[r2SCAN ΔSCF on r2SCAN+rVV10 geometries] hydroxylated wurtzite ZnO(0001), with 5.6 bridging OH per nm², surface Zn atom (bonded to 4 O, and to Cl of the adsorbate; 1.2 Å below the adsorbate-free surface's top heavy atom) beside reacted TaCl5 (split into Cl4Ta (on O and Zn) and Cl (on Zn)), coverage 0.92 per nm² (remark: its lab check passed, but had no case like this; the slab has an unscreened polarization field; other products may be lower): Zn 2p3/2 XPS shift due to final-state effects, measured from the substrate's own peak = 0.27 eV